DFT results

Compound; Space group; Method; Remark; Result
KMnBi; P4/nmm; r²SCAN+rVV10; or more; largest principal effective mass of holes 50 m_e
CrOBr; Pmmn; r²SCAN+rVV10; -; "largest principal effective mass of holes 3.34 m_e; energy separation between the highest and second-highest valence bands at the VBM k-point 0.60 eV; smallest splitting between the lowest and next conduction bands near the conduction band minimum 0.19 eV; minimum splitting between the top two valence bands near the VBM 0.38 eV"
H7 P1 Si7; P1; r²SCAN+rVV10; -; "largest principal effective mass of holes 4.94 m_e; energy separation between the highest and second-highest valence bands at the VBM k-point 0.57 eV; smallest splitting between the lowest and next conduction bands near the conduction band minimum 0.34 eV; minimum splitting between the top two valence bands near the VBM 0.47 eV; abs(E_c↑ − E_c↓) 0.00 eV; splitting between the spin-up and spin-down valence band maxima 0.00 eV"
As1 Ga3 Sb2; Cmc2_1; r²SCAN+rVV10; -; "largest principal effective mass of holes 0.66 m_e; energy separation between the highest and second-highest valence bands at the VBM k-point 0.02 eV; smallest splitting between the lowest and next conduction bands near the conduction band minimum 0.03 eV; minimum splitting between the top two valence bands near the VBM 0.01 eV; average effective mass of the heavier carrier 0.45 m_e; contrast between electron and hole directions 5.1"
Ge1 Li8 O6; C2; a calculation of effective masses (r²SCAN on HSE06's structure, without spin-orbit coupling); or more; largest principal effective mass of holes 50 m_e
Mg1 Mn2 Sb2; P-3m1; r2SCAN; -; "largest principal effective mass of holes 1.70 m_e; energy separation between the highest and second-highest valence bands at the VBM k-point 0.13 eV; smallest splitting between the lowest and next conduction bands near the conduction band minimum 0.13 eV; minimum splitting between the top two valence bands near the VBM 0.00 eV"
TlInBr2; Pmmn; r2SCAN; -; "largest principal effective mass of holes 0.79 m_e; energy separation between the highest and second-highest valence bands at the VBM k-point 0.31 eV; smallest splitting between the lowest and next conduction bands near the conduction band minimum 0.60 eV; minimum splitting between the top two valence bands near the VBM 0.10 eV; abs(E_c↑ − E_c↓) 0.00 eV; splitting between the spin-up and spin-down valence band maxima 0.00 eV"
IrTeI; C2/m; r2SCAN; -; "largest principal effective mass of holes 0.88 m_e; energy separation between the highest and second-highest valence bands at the VBM k-point 0.50 eV; smallest splitting between the lowest and next conduction bands near the conduction band minimum 0.31 eV; minimum splitting between the top two valence bands near the VBM 0.15 eV; avg. in-plane m_h* from r2SCAN 0.57 m_e"
Ba4Hf3PoO12; I4/m; a calculation of effective masses (r²SCAN on HSE06's structure, without spin-orbit coupling); -; "largest principal effective mass of holes 5.85 m_e; energy separation between the highest and second-highest valence bands at the VBM k-point 1.61 eV; smallest splitting between the lowest and next conduction bands near the conduction band minimum 0.43 eV; minimum splitting between the top two valence bands near the VBM 1.41 eV; abs(E_c↑ − E_c↓) 0.00 eV; splitting between the spin-up and spin-down valence band maxima 0.00 eV"
As2 Fe1 Ga1; I-42d; r2SCAN; -; "largest principal effective mass of holes 13.4 m_e; energy separation between the highest and second-highest valence bands at the VBM k-point 0.67 eV; smallest splitting between the lowest and next conduction bands near the conduction band minimum 0.07 eV; minimum splitting between the top two valence bands near the VBM 0.17 eV"
Ca1 H4 O2 Y2; Imm2; r2SCAN; -; "largest principal effective mass of holes 2.60 m_e; DOS effective mass m_d* for holes 0.86 m_e; energy separation between the highest and second-highest valence bands at the VBM k-point 1.29 eV; minimum splitting between the top two valence bands near the VBM 1.18 eV"
NaMn2SbSe; I4mm; r2SCAN; -; "largest principal effective mass of holes 23.62 m_e; energy separation between the highest and second-highest valence bands at the VBM k-point 0.62 eV; smallest splitting between the lowest and next conduction bands near the conduction band minimum 0.13 eV; minimum splitting between the top two valence bands near the VBM 0.52 eV"